chalcopyrite AgInS₂ / TPSSh / theoretical direct band gap 1.211 eV [experiment: band gap 1.87 eV (chalcopyrite, 300 K)]
Sn2SeS3 in R-3m, +1.2% biaxial strain in the (0001) plane / HSE06 / theoretical direct band gap 1.554 eV
HfS₂ in Pca2₁, No. 29 / HISS+SOC / theoretical direct band gap 2.736 eV
Ga₂AlBP₄ in R3m, No. 160, -0.75% biaxial strain in the (11-20) plane / HSE06 / theoretical direct band gap 1.622 eV